DFT results

crystal & method & remark & result & observed \\
\hline
F-43m GaN(111)A on Pbam Ca2SnO4(010) & r²SCAN+rVV10 with HSE06 band edges & - & VBO (GaN − Ca$_{2}$SnO$_{4}$) 1.13 eV; CBO (GaN − Ca$_{2}$SnO$_{4}$) -0.336 eV & - \\
half-Heusler DyNiSb (110) on top of rhombohedral Ba$_{2}$BiSbO$_{6}$ (10$\bar{1}$4) & r²SCAN+rVV10 with HSE06 band edges & 4f levels left out & VBO (DyNiSb − Ba$_{2}$BiSbO$_{6}$) 2.30 eV; CBO (DyNiSb − Ba$_{2}$BiSbO$_{6}$) 0.0257 eV & - \\
tetragonal Cu$_{2}$CdSiTe$_{4}$ (001) on top of cubic InAs (100) & r²SCAN+rVV10 with HSE06 band edges & - & VBO (Cu$_{2}$CdSiTe$_{4}$ − InAs) -0.588 eV; CBO (Cu$_{2}$CdSiTe$_{4}$ − InAs) 0.260 eV & - \\
monoclinic Zn$_{2}$V$_{2}$O$_{7}$ (021) on top of trigonal HfS$_{2}$ (0001) & r²SCAN+rVV10 with HSE06 band edges & - & VBO (Zn$_{2}$V$_{2}$O$_{7}$ − HfS$_{2}$) -2.01 eV; CBO (Zn$_{2}$V$_{2}$O$_{7}$ − HfS$_{2}$) -0.406 eV & - \\
R-3 CrGeTe3(0001) on P-3m1 La2O3(0001) & r²SCAN+rVV10 with HSE06 band edges & - & VBO (CrGeTe$_{3}$ − La$_{2}$O$_{3}$) 1.15 eV; CBO (CrGeTe$_{3}$ − La$_{2}$O$_{3}$) -3.46 eV & - \\
c-BN (110) on top of α-B$_{6}$O (01$\bar{1}$2) & r²SCAN+rVV10 with HSE06 band edges & - & VBO (BN − B$_{6}$O) -2.47 eV; CBO (BN − B$_{6}$O) 0.521 eV & - \\
R-3m Ba3Nb2O8(01-15) on F-43m AlSb(110) & r²SCAN+rVV10 with HSE06 band edges & - & VBO (Ba$_{3}$Nb$_{2}$O$_{8}$ − AlSb) -3.69 eV; CBO (Ba$_{3}$Nb$_{2}$O$_{8}$ − AlSb) 0.946 eV & - \\
Pnnm OsAs2(010) on P-4m2 Si3Ge(112) [diamond structure (110)], fit 2 & r²SCAN+rVV10 with HSE06 band edges & - & VBO (OsAs$_{2}$ − Si$_{3}$Ge) -0.849 eV; CBO (OsAs$_{2}$ − Si$_{3}$Ge) -0.420 eV & - \\
rhombohedral Sb$_{2}$Te$_{3}$ (0001) on top of cubic Xe (111) & r²SCAN+rVV10 with HSE06 band edges & - & VBO (Sb$_{2}$Te$_{3}$ − Xe) 3.25 eV; CBO (Sb$_{2}$Te$_{3}$ − Xe) -3.51 eV & - \\
cubic NaF (100) on top of cubic RuSi (100) & r²SCAN+rVV10 with HSE06 band edges & - & VBO (NaF − RuSi) -5.00 eV; CBO (NaF − RuSi) 3.14 eV & - \\
Fm-3m CdF2(111) on P63mc MgTe(10-10) & r²SCAN+rVV10 with HSE06 band edges & - & VBO (CdF$_{2}$ − MgTe) -3.84 eV; CBO (CdF$_{2}$ − MgTe) -1.73 eV & - \\
orthorhombic ScAlO$_{3}$ (001) on top of monoclinic Ca$_{3}$V$_{2}$O$_{8}$ (100) & r²SCAN+rVV10 with HSE06 band edges & - & VBO (ScAlO$_{3}$ − Ca$_{3}$V$_{2}$O$_{8}$) 0.591 eV; CBO (ScAlO$_{3}$ − Ca$_{3}$V$_{2}$O$_{8}$) 2.12 eV & - \\
R3m ZrCl2(0001) on Fddd Ag2SO4(001) & r²SCAN+rVV10 with HSE06 band edges & - & VBO (ZrCl$_{2}$ − Ag$_{2}$SO$_{4}$) 2.25 eV; CBO (ZrCl$_{2}$ − Ag$_{2}$SO$_{4}$) 0.454 eV & - \\
Fm-3m BaF2(111) on Fm-3m MgSe(100) & r²SCAN+rVV10 with HSE06 band edges & - & VBO (BaF$_{2}$ − MgSe) -4.84 eV; CBO (BaF$_{2}$ − MgSe) 1.45 eV & - \\
Pa-3 RuSe2(100) on Fd-3m ZnCr2O4(100) & r²SCAN+rVV10 with HSE06 band edges & - & VBO (RuSe$_{2}$ − ZnCr$_{2}$O$_{4}$) 0.908 eV; CBO (RuSe$_{2}$ − ZnCr$_{2}$O$_{4}$) -2.12 eV & - \\
matlockite-type PbBrF (001) on top of orthorhombic LaAsTe (101) & r²SCAN+rVV10 with HSE06 band edges & - & VBO (PbBrF − LaAsTe) -2.96 eV; CBO (PbBrF − LaAsTe) -0.150 eV & - \\
orthorhombic CsO (011) on top of orthorhombic AlInN$_{2}$ (100) [wurtzite (11-20)] & r²SCAN+rVV10 with HSE06 band edges & - & VBO (CsO − AlInN$_{2}$) 1.13 eV; CBO (CsO − AlInN$_{2}$) 1.84 eV & - \\
rhombohedral AgInO$_{2}$ (01$\bar{1}$2) on top of tetragonal SnO$_{2}$ (110), coincidence cell 2 & r²SCAN+rVV10 with HSE06 band edges & - & VBO (AgInO$_{2}$ − SnO$_{2}$) 1.83 eV; CBO (AgInO$_{2}$ − SnO$_{2}$) 0.590 eV & - \\
cubic NaBr (100) on top of cubic Si (100), coincidence cell 3 & r²SCAN+rVV10 with HSE06 band edges & - & VBO (NaBr − Si) -2.67 eV; CBO (NaBr − Si) 1.55 eV & - \\
cubic ZrOS (110) on top of tetragonal SnO$_{2}$ (100) & r²SCAN+rVV10 with HSE06 band edges & - & VBO (ZrOS − SnO$_{2}$) 1.97 eV; CBO (ZrOS − SnO$_{2}$) 2.60 eV & - \\
cubic TlBr (100) on top of sulvanite-type Cu$_{3}$VSe$_{4}$ (100) & r²SCAN+rVV10 with HSE06 band edges & - & VBO (TlBr − Cu$_{3}$VSe$_{4}$) -0.339 eV; CBO (TlBr − Cu$_{3}$VSe$_{4}$) -0.185 eV & - \\
hexagonal AlN (11$\bar{2}$0) on top of rhombohedral Ga$_{2}$O$_{3}$ (01$\bar{1}$2) & r²SCAN+rVV10 with HSE06 band edges & - & VBO (AlN − Ga$_{2}$O$_{3}$) 0.784 eV; CBO (AlN − Ga$_{2}$O$_{3}$) 1.79 eV & the interface of AlN with Ga2O3: valence band offset 0.09 eV (AlN's edge is the higher, AlN by plasma-enhanced ALD, XPS Kraut method); the interface of AlN with Ga2O3 (β): conduction band offset 1.75 eV (in size, Ga2O3 deposited by PLD, XPS Kraut method) \\
hexagonal GaS (0001) on top of rhombohedral KYS$_{2}$ (0001) & r²SCAN+rVV10 with HSE06 band edges & - & VBO (GaS − KYS$_{2}$) -1.78 eV; CBO (GaS − KYS$_{2}$) -2.76 eV & - \\
orthorhombic ZnSiN$_{2}$ (010) on top of olivine-type BeAl$_{2}$O$_{4}$ (101) & r²SCAN+rVV10 with HSE06 band edges & - & VBO (ZnSiN$_{2}$ − BeAl$_{2}$O$_{4}$) 1.53 eV; CBO (ZnSiN$_{2}$ − BeAl$_{2}$O$_{4}$) -2.00 eV & - \\
cubic TiPtSn (110) on top of orthorhombic YAlO$_{3}$ (001) & r²SCAN+rVV10 with HSE06 band edges & - & VBO (TiPtSn − YAlO$_{3}$) 3.76 eV; CBO (TiPtSn − YAlO$_{3}$) -2.39 eV & - \\
tetragonal BaCu$_{2}$O$_{2}$ (001) on top of tetragonal InGaP$_{2}$ (001) [zincblende (100)] & r²SCAN+rVV10 with HSE06 band edges & - & VBO (BaCu$_{2}$O$_{2}$ − InGaP$_{2}$) -1.15 eV; CBO (BaCu$_{2}$O$_{2}$ − InGaP$_{2}$) -0.351 eV & - \\
trigonal GaPO$_{4}$ (0001) on top of rhombohedral Sr$_{3}$P$_{2}$O$_{8}$ (0001) & r²SCAN+rVV10 with HSE06 band edges & - & VBO (GaPO$_{4}$ − Sr$_{3}$P$_{2}$O$_{8}$) -0.355 eV; CBO (GaPO$_{4}$ − Sr$_{3}$P$_{2}$O$_{8}$) -1.18 eV & - \\
R-3c GaF3(01-12) on P2/c InTaO4(010) & r²SCAN+rVV10 with HSE06 band edges & - & VBO (GaF$_{3}$ − InTaO$_{4}$) -2.62 eV; CBO (GaF$_{3}$ − InTaO$_{4}$) -0.216 eV & - \\
orthorhombic BaB$_{2}$Se$_{6}$ (001) on top of rhombohedral Ca$_{2}$PI (0001), coincidence cell 2 & r²SCAN+rVV10 with HSE06 band edges & - & VBO (BaB$_{2}$Se$_{6}$ − Ca$_{2}$PI) -0.424 eV; CBO (BaB$_{2}$Se$_{6}$ − Ca$_{2}$PI) -0.158 eV & - \\
C2/m GaTe(20-1) on F-43m ZnTe(100) & r²SCAN+rVV10 with HSE06 band edges & - & VBO (GaTe − ZnTe) -0.438 eV; CBO (GaTe − ZnTe) -0.821 eV & - \\
monoclinic HfS$_{3}$ (001) on top of tetragonal ZrO$_{2}$ (100) & r²SCAN+rVV10 with HSE06 band edges & - & VBO (HfS$_{3}$ − ZrO$_{2}$) -0.150 eV; CBO (HfS$_{3}$ − ZrO$_{2}$) -3.90 eV & - \\
rhombohedral Ge$_{4}$As$_{2}$Te$_{7}$ (0001) on top of tetragonal Sr$_{4}$P$_{2}$O (101) & r²SCAN+rVV10 with HSE06 band edges & - & VBO (Ge$_{4}$As$_{2}$Te$_{7}$ − Sr$_{4}$P$_{2}$O) 0.374 eV & - \\